Computed values

According to PBE0, a pair made of a silicon vacancy defect and lithium in an interstitial position (Vac_Si–Li_i) in alpha-quartz SiO2 (remark: the host may rearrange around v_Si–Li_i(+1); the host may rearrange around v_Si–Li_i(0)) has a (0/+1) defect level above the top of the valence band of 2.27 eV.